Computed values

reaction Mo(CH3NCH2)(N(CH3)2)* → Mo(N(CH3)2)* + CH3NCH2* on Mo(110) / optB88-vdW//rev-vdW-DF2 (remark: the same calculation in rev-vdW-DF2 missed its lab check) / ETS − EIS, with the adsorbed reactant as initial state 0.95 eV
dissociation step *CH2C(O)CHCC(CC)CC → *CH2C(O)CHCC(C)CC + *C on the (10-11) facet of Ru / RPBE//rev-vdW-DF2 / ETS − EIS, with the adsorbed reactant as initial state 0.91 eV